DFT results

Formula; Case; Theory; Result
gaseous Si(NEt2); name: (diethylamido)silicon; ωB97M-V//ωB97X-D3(BJ); "Si 3p character of the orbital vacated on vertical ionization 95 %; r_rms (ionized orbital, vertical ionization) 1.8 Å"
gaseous SnH3(SiH3); name: trihydrido(silyl)tin; ωB97M-V//ωB97X-D3(BJ); "Si 3p character of the orbital vacated on vertical ionization 37 %; Sn 5p character of the orbital vacated on vertical ionization 33 %; H 1s character of the orbital vacated on vertical ionization 23 %; residual weight of the vertically ionized orbital after projecting out the occupied free-atom shells 5 %; r_rms (ionized orbital, vertical ionization) 1.9 Å"
gaseous SiFBrI; name: bromofluoroiodosilyl radical; ωB97M-V//ωB97X-D3(BJ); "Si 3p character of the orbital vacated on vertical ionization 29 %; Si 3s character of the orbital vacated on vertical ionization 24 %; I 5p character of the orbital vacated on vertical ionization 22 %; Br 4p character of the orbital vacated on vertical ionization 15 %; F 2p character of the orbital vacated on vertical ionization 5 %; residual weight of the vertically ionized orbital after projecting out the occupied free-atom shells 5 %"
gaseous SiH2Br; name: bromosilyl radical; ωB97M-V//ωB97X-D3(BJ); "Si 3p character of the orbital vacated on vertical ionization 60 %; Br 4p character of the orbital vacated on vertical ionization 17 %; Si 3s character of the orbital vacated on vertical ionization 12 %; H 1s character of the orbital vacated on vertical ionization 7 %; r_rms (ionized orbital, vertical ionization) 1.7 Å"
gaseous SiCl2(OSiH3); name: dichloro(siloxo)silicon; ωB97M-V//ωB97X-D3(BJ); "Si 3p character of the orbital vacated on vertical ionization 34 %; Cl 3p character of the orbital vacated on vertical ionization 27 %; Si 3s character of the orbital vacated on vertical ionization 26 %; O 2p character of the orbital vacated on vertical ionization 7 %; residual weight of the vertically ionized orbital after projecting out the occupied free-atom shells 5 %; r_rms (ionized orbital, vertical ionization) 1.8 Å"
gaseous Si(NiPr2); name: (diisopropylamido)silicon; ωB97M-V//ωB97X-D3(BJ); "Si 3p character of the orbital vacated on vertical ionization 93 %; r_rms (ionized orbital, vertical ionization) 1.8 Å"
gaseous SiH2(NsBu2); name: (di-sec-butylamido)dihydridosilicon; ωB97M-V//ωB97X-D3(BJ); "Si 3p character of the orbital vacated on vertical ionization 51 %; N 2p character of the orbital vacated on vertical ionization 23 %; Si 3s character of the orbital vacated on vertical ionization 11 %; H 1s character of the orbital vacated on vertical ionization 9 %; C 2p character of the orbital vacated on vertical ionization 4 %; r_rms (ionized orbital, vertical ionization) 1.9 Å"
gaseous GaH2(SiMe3); name: dihydrido(trimethylsilyl)gallium; ωB97M-V//ωB97X-D3(BJ); "Si 3p character of the orbital vacated on vertical ionization 30 %; Ga 4p character of the orbital vacated on vertical ionization 26 %; H 1s character of the orbital vacated on vertical ionization 22 %; C 2p character of the orbital vacated on vertical ionization 12 %; residual weight of the vertically ionized orbital after projecting out the occupied free-atom shells 5 %; r_rms (ionized orbital, vertical ionization) 2.1 Å"
gaseous SiFClBr; name: bromochlorofluorosilyl radical; ωB97M-V//ωB97X-D3(BJ); "Si 3p character of the orbital vacated on vertical ionization 30 %; Si 3s character of the orbital vacated on vertical ionization 28 %; Br 4p character of the orbital vacated on vertical ionization 18 %; Cl 3p character of the orbital vacated on vertical ionization 14 %; F 2p character of the orbital vacated on vertical ionization 6 %; residual weight of the vertically ionized orbital after projecting out the occupied free-atom shells 5 %"
gaseous Si(vinyl)F; name: fluoro(vinyl)silicon; ωB97M-V//ωB97X-D3(BJ); "Si 3p character of the orbital vacated on vertical ionization 37 %; Si 3s character of the orbital vacated on vertical ionization 28 %; C 2p character of the orbital vacated on vertical ionization 16 %; F 2p character of the orbital vacated on vertical ionization 7 %; H 1s character of the orbital vacated on vertical ionization 5 %; r_rms (ionized orbital, vertical ionization) 1.7 Å"
gaseous SiMe2(NHtBu); name: (tert-butylamido)dimethylsilicon; ωB97M-V//ωB97X-D3(BJ); "Si 3p character of the orbital vacated on vertical ionization 48 %; N 2p character of the orbital vacated on vertical ionization 16 %; Si 3s character of the orbital vacated on vertical ionization 13 %; C 2p character of the orbital vacated on vertical ionization 8 %; H 1s character of the orbital vacated on vertical ionization 7 %; residual weight of the vertically ionized orbital after projecting out the occupied free-atom shells 5 %"
gaseous La(SiH3)3; name: tris(silyl)lanthanum; ωB97M-V//ωB97X-D3(BJ); "Si 3p character of the orbital vacated on vertical ionization 57 %; La 5d character of the orbital vacated on vertical ionization 23 %; H 1s character of the orbital vacated on vertical ionization 9 %; Si 3s character of the orbital vacated on vertical ionization 6 %; r_rms (ionized orbital, vertical ionization) 2.5 Å"
gaseous SnMe3(SiMe3); name: trimethyl(trimethylsilyl)tin; ωB97M-V//ωB97X-D3(BJ); "Si 3p character of the orbital vacated on vertical ionization 29 %; Sn 5p character of the orbital vacated on vertical ionization 28 %; C 2p character of the orbital vacated on vertical ionization 24 %; H 1s character of the orbital vacated on vertical ionization 10 %; r_rms (ionized orbital, vertical ionization) 2.2 Å"